First-principles data

Calculations on the product complex for the gas-phase ligand-exchange reaction GaF3 + In(CH3)3 → Ga(CH3)F2 + In(CH3)2F (spin-zero state) with ωB97X-D3(BJ) yield a r(Ga–F) of the scissile bond of 1.89 angstrom, a Mayer bond order (MBO) of the Ga–F bond cleaved during the reaction of 0.58, a r(In–C) of the scissile bond of 4.73 angstrom, a Mayer bond order (MBO) of the In–C bond cleaved during the reaction of 0.00, a d(Ga–C) for the bond formed by the reaction of 1.94 angstrom and a Mayer bond order for the gallium–carbon bond established in the course of the reaction of 1.11.
With ωB97X-D3(BJ), we obtain for the abstraction reaction GaF3 + GeH3 → GaF2 + GeH3F in the gas phase a reacting Ga-F bond length in reactant 1 of 1.73 angstrom, a Mayer's bond order for the reacting gallium-fluorine bond in the first-listed reactant of 1.06 and a Hirshfeld charge of Ga in the first reactant of 0.83 e.
Calculations on the gas-phase reaction GaF2I + HI → GaFI2 + HF with ωB97X-D3(BJ) yield a reacting Ga-F bond length in reactant 1 of 1.74 angstrom, a Mayer's bond order for the reacting gallium-fluorine bond in the first-listed reactant of 1.03, a Hirshfeld charge of Ga in the first reactant of 0.63 e, a separation between the H and I atoms of the second reactant's reacting bond of 1.61 angstrom and a Mayer bond order of the second reactant's reacting hydrogen–iodine bond of 0.99.